- low-density non-crystalline InGaZnO<sub>4</sub> (mass density 5.53 g/cm³), 11 O atoms (those within 4 Å of the defect) at an O vacancy (charge +2; the missing O was bonded to 1 In, 1 Ga and 1 Zn; nearest metals Ga at 2.0 Å, Zn at 2.1 Å, In at 2.3 Å, Ga at 2.6 Å and Ga at 3.3 Å): r2SCAN meta-GGA (remark: not checked against measurements; a learned potential made the glass; includes a lasting rearrangement of the glass; without the cell's charged background, about 0.2 eV higher per unit of positive charge) initial-state contribution to the mean oxygen 1s binding-energy shift from the same atoms in the absence of the defect 0.17 eV